crystal & case & functional & remark & result \\
\hline
the reaction MeCpH* → (MeCp)* + H* on Ru(0001) & MeCpH: 1-methylcyclopentadiene & harmonic transition-state theory on r2SCAN+rVV10//rev-vdW-DF2 & the same calculation in rev-vdW-DF2 missed its lab check on barriers & log₁₀ of the forward rate constant kf (s⁻¹) at 200 °C 11.5; log₁₀ of the forward rate constant kf (s⁻¹) at 300 °C 11.9; log₁₀ of the forward rate constant kf (s⁻¹) at 400 °C 12.1; log10 of the reverse reaction rate per site in s⁻¹ at unit coverages and 300 °C 4.0; log10 of the fraction of gas-phase collisions with the surface that lead to reaction at 300 °C 0.0 \\
SiHOC(CF3)(CHC(CF3)(O))(a) → SiOC(CF3)(CHC(CF3)(O))(a) + H(a) on iridium(111) & - & harmonic transition-state theory on rev-vdW-DF2 & this method missed its lab check on barriers & log₁₀ of the forward rate constant kf (s⁻¹) at 200 °C 9.6; log₁₀ of the forward rate constant kf (s⁻¹) at 300 °C 10.3; log₁₀ of the forward rate constant kf (s⁻¹) at 400 °C 10.7; log10 of the reverse reaction rate per site in s⁻¹ at unit coverages and 300 °C 9.4 \\
dissociation of adsorbed MoOBr2 into adsorbed MoBr2 and O on Mo(110) & - & harmonic transition-state theory on r2SCAN+rVV10//rev-vdW-DF2 & the same calculation in rev-vdW-DF2 missed its lab check on barriers; the saddle has no imaginary mode on a rigid slab; the barrier may be too low, as DFT didn't follow the whole path & log₁₀ of the forward rate constant kf (s⁻¹) at 200 °C 12.2; log₁₀ of the forward rate constant kf (s⁻¹) at 300 °C 12.2; log₁₀ of the forward rate constant kf (s⁻¹) at 400 °C 12.2; log10 of the reverse reaction rate per site in s⁻¹ at unit coverages and 300 °C 7.3 \\
reaction Rh(cyclo[CH2CH2CHCHCH2CHCHCH])(EtCp)* → Rh(EtCp)* + cyclo[CH2CH2CHCHCH2CHCHCH]* on Rh(111) & - & harmonic transition-state theory on optB88-vdW//rev-vdW-DF2 & the same calculation in rev-vdW-DF2 missed its lab check on barriers; DFT didn't follow the whole path & log₁₀ of the forward rate constant kf (s⁻¹) at 200 °C 1.8; log₁₀ of the forward rate constant kf (s⁻¹) at 300 °C 3.8; log₁₀ of the forward rate constant kf (s⁻¹) at 400 °C 5.1; log10 of the reverse reaction rate per site in s⁻¹ at unit coverages and 300 °C 0.7 \\
H2O(ads) → OH(ads) + H(ads) on Si-terminated CoSi2(111) & - & harmonic transition-state theory on r2SCAN+rVV10//rev-vdW-DF2 & the same calculation in rev-vdW-DF2 missed its lab check on barriers & log₁₀ of the forward rate constant kf (s⁻¹) at 200 °C 10.0; log₁₀ of the forward rate constant kf (s⁻¹) at 300 °C 10.4; log₁₀ of the forward rate constant kf (s⁻¹) at 400 °C 10.6; log10 of the reverse reaction rate per site in s⁻¹ at unit coverages and 300 °C 2.1; log10 of the fraction of gas-phase collisions with the surface that lead to reaction at 300 °C -1.1 \\
bond cleavage in MoO(NH)(OH)Cl* yielding Mo(NH)(OH)Cl* and O* on the Mo/N-terminated (001) facet of β-phase Mo2N & - & harmonic transition-state theory on rev-vdW-DF2 & this method missed its lab check on barriers; the program warned about an electronic state & log₁₀ of the forward rate constant kf (s⁻¹) at 200 °C -3.2; log₁₀ of the forward rate constant kf (s⁻¹) at 300 °C -0.2; log₁₀ of the forward rate constant kf (s⁻¹) at 400 °C 1.9; log10 of the reverse reaction rate per site in s⁻¹ at unit coverages and 300 °C 7.0 \\
reaction Ta(CH3O)* → Ta* + CH3O* on N-terminated ε-TaN(10-11) & - & harmonic transition-state theory on rev-vdW-DF2 & this method missed its lab check on barriers & log₁₀ of the forward rate constant kf (s⁻¹) at 200 °C -1.1; log₁₀ of the forward rate constant kf (s⁻¹) at 300 °C 1.1; log₁₀ of the forward rate constant kf (s⁻¹) at 400 °C 2.7; log10 of the reverse reaction rate per site in s⁻¹ at unit coverages and 300 °C 6.7 \\
hydrogen loss from adsorbed CH2N (CH2N* → HCN* + H*) on the Mo/Si-terminated (110) slab of tetragonal MoSi2 & - & harmonic transition-state theory on optB88-vdW//rev-vdW-DF2 & the same calculation in rev-vdW-DF2 missed its lab check on barriers & log₁₀ of the forward rate constant kf (s⁻¹) at 200 °C 2.7; log₁₀ of the forward rate constant kf (s⁻¹) at 300 °C 4.5; log₁₀ of the forward rate constant kf (s⁻¹) at 400 °C 5.8; log10 of the reverse reaction rate per site in s⁻¹ at unit coverages and 300 °C 5.7 \\
the reaction Al(CH3)Cl* → Al(CH3)* + Cl* on Al-terminated RuAl(100) & - & harmonic transition-state theory on r2SCAN+rVV10//rev-vdW-DF2 & the same calculation in rev-vdW-DF2 missed its lab check on barriers & log₁₀ of the forward rate constant kf (s⁻¹) at 200 °C 5.4; log₁₀ of the forward rate constant kf (s⁻¹) at 300 °C 6.8; log₁₀ of the forward rate constant kf (s⁻¹) at 400 °C 7.7; log10 of the reverse reaction rate per site in s⁻¹ at unit coverages and 300 °C 12.5 \\